[r2SCAN ΔSCF on r2SCAN+rVV10 geometries] pristine (-111) facet of m-ZrO2, surface Zr atom (bonded to 6 O, and to N of the adsorbate; 0.8 Å below the adsorbate-free surface's top heavy atom; one of 2 alike) beside intact adsorbed Ta(NMe2)5, coverage 0.75 per nm² (remark: its lab check passed, but had no case like this; partly dissociated, with a bond stretched by over 18%; less sure for a transition metal in a compound): Zr 3d5/2 binding energy shift relative to the substrate peak = -0.16 eV, initial-state term of ΔEB(Zr 3d5/2) relative to the substrate line = -0.08 eV, core-hole screening contribution to the Zr 3d5/2 BE shift relative to the substrate signal = -0.08 eV
[r2SCAN on HSE06 geometries] tetragonal GeO2, Fe substituting for Ge (Fe_Ge), charge +1, spin 3/2, about D2h symmetry, nucleus: Ge with 6 O at 1.87 to 1.97 Å, 3.47 Å from the atom with the most spin, mean of 4 alike (remark: the sign means little, as η is near 1): CQ(⁷³Ge) = -20.4 MHz
[harmonic transition-state theory on r2SCAN+rVV10//rev-vdW-DF2] reaction Si3H8* → SiH3SiH2* + SiH3* on Ni-terminated δ-Ni2Si(100) (axes b < a < c) precovered with 2.9 CH2CHCH2 per nm², 1.05 nm² cell (remark: the same calculation in rev-vdW-DF2 missed its lab check on clean surfaces' barriers; the layer rearranges into a higher form than its reference, and a lower one may exist): log10(sr) at 300 °C, with sr the reactive sticking coefficient without blocking by the layer = 0.0
[HSE] rhombohedral AlLaO3, C substituting for La (C_La) (remark: this method missed its lab check): most positive stable charge state = 1 e
[r²SCAN] amorphous Ga-Zn mixed oxide with a molar Ga-to-Zn ratio of 2:1, O atom (bonded to 2 Ga and 1 Zn; to 3 Ga and 1 Zn without the defect; 3.59 Å from the defect) at an O vacancy (charge +2; the missing O was bonded to 2 Ga and 1 Zn; nearest metals Zn at 1.7 Å, Ga at 2.2 Å, Ga at 2.6 Å, Ga at 3.1 Å and Zn at 3.1 Å) (remark: not checked against measurements; a learned potential made the glass; includes a lasting rearrangement of the glass; without the cell's charged background, about 0.2 eV higher per unit of positive charge; with the core hole its sign may differ): O 1s binding energy shift in the initial-state approximation, relative to the O mean in the pristine film = -0.38 eV, initial-state oxygen 1s core-electron binding energy minus that of the same atom without the defect = -0.80 eV
[HSE] rock-salt PbSe in #225, H substituting for Se (H_Se), with the pure elements as reservoirs (remark: not checked against measurements): defect formation energy at mid-gap = 2.20 eV, preferred defect charge q with the electron chemical potential at mid-gap = 1 e, formation energy in the +1 charge state with the Fermi level at the valence band maximum = 1.84 eV
[LAK on r2SCAN geometries] amorphous oxide with a metal composition of In:Ga:Zn = 2:1:1, Ga atom (with a share of the trapped electrons; neighbours O at 1.91, 1.96 and 2.05 Å; nearest metal Zn at 2.49 Å; 1.65 Å from the defect) at an O vacancy holding one H (charge -1; as H on metal; the missing O was bonded to 1 Ga and 2 Zn; nearest metals Zn at 1.6 Å, Ga at 1.6 Å, Zn at 2.6 Å, Zn at 2.7 Å and Zn at 3.4 Å) (remark: such values missed their lab check; a learned potential made the glass; it may ionize in a larger cell; metals trap two of the electrons, and in HSE06 such forms are almost never as stable as charge +1): gallium-71 quadrupolar coupling C_Q = -28.3 MHz, quadrupolar asymmetry parameter ηQ = 0.82
[HSE06//r2SCAN+rVV10] structurally rearranged NH2- and NH-functionalized amorphous Si3N4 that has adsorbed 5.2 HF molecules per square nanometer, 1.16 nm² cell (remark: a rebuilt layer, which a real surface needn't reach; one patch of a glass that a learned potential made; the starting surface has a lower form): E_LUMO − E_vac for the upper half of the slab = -1.06 eV
[r2SCAN+rVV10//rev-vdW-DF2] the reaction Ti(cyclo[CCHCHCHCH])(Cp)* → Ti(Cp)* + cyclo[CCHCHCHCH]* on N/Ti-terminated TiN(100) (remark: this method puts whole depositions too far uphill): reaction energy for separately adsorbed reactants and products = 1.63 eV
[RPBE//r2SCAN+rVV10] hydroxylated β-Ga2O3(010), with 5.8 terminal OH and 5.8 bridging OH per nm², reaction O-GaMe2* + H2O2 → O-GaMe(OMe)* + H2O (oxidant's insertion; following O-H* + GaMe3 → O-GaMe2* + CH4; the grafted Ga is bonded to one O and one OH of the surface), 1.37 nm² cell (remark: not checked against measurements): binding energy before reaction (negative if bound) = -0.16 eV, reaction energy after desorption of the gaseous product, relative to the separated reactants = -3.43 eV, ΔE_rxn from the separated reactants to the separated products, at the most favourable site found = -3.57 eV, energy of reaction from isolated reactants to adsorbed products, before any product desorbs = -3.46 eV, desorption energy of the gas-phase product = 0.03 eV
[r²SCAN] amorphous Ga-Zn oxide (Ga:Zn = 1:2), Zn atom (bonded to 4 O; 2.39 Å from the defect) (the lower in shift of 2 such) at interstitial H (charge -1; as a hydroxyl; nearest metals Zn at 2.4 Å, Zn at 2.4 Å, Zn at 2.4 Å, Zn at 2.7 Å and Ga at 2.9 Å) (remark: not checked against measurements; a learned potential made the glass; it may ionize in a larger cell; metals trap two of the electrons, and in HSE06 such forms are almost never as stable as charge +1; includes a lasting rearrangement of the glass; without the cell's charged background, about 0.2 eV higher per unit of positive charge; with the core hole its sign may differ): Zn 1s binding energy shift in the initial-state approximation, relative to the Zn mean in the pristine film = -0.59 eV, initial-state zinc 1s core-electron binding energy minus that of the same atom without the defect = 0.05 eV
[LAK on r2SCAN geometries] amorphous oxide with a metal composition of In:Ga:Zn = 1:1:2, Ga atom (bonded to 4 O; 3.91 Å from the defect) at an O vacancy with one H 2.1 Å away (charge -1; as H on metal; the missing O was bonded to 1 Ga and 3 Zn; the metals nearest to the vacant site are Ga at 1.5 Å, Zn at 1.7 Å, Zn at 1.8 Å, Zn at 2.0 Å and Zn at 3.3 Å) (remark: such values missed their lab check; a learned potential made the glass; it may ionize in a larger cell; metals trap two of the electrons, and in HSE06 such forms are almost never as stable as charge +1): gallium-71 quadrupolar coupling C_Q = 14.7 MHz